Computed values

compound & symmetry & system & functional & remark & maximum zone-center phonon frequency (no LO-TO splitting) [cm⁻¹] \\
\hline
hcp argon & P6$_3$/mmc & at 4 GPa & rVV10 & without LO-TO splitting & 169 \\
KB$_3$S$_5$ & P1 & -1.2% uniaxial strain along [010] & r²SCAN & without LO-TO splitting & 971 \\
MnFeCoSn & Pmmm & on the lattice of MnCoRuSn & r²SCAN & doubtful; without LO-TO splitting & 273 \\
Zr5TaIr2 & P-4m2 & - & PBEsol & without LO-TO splitting & 265 \\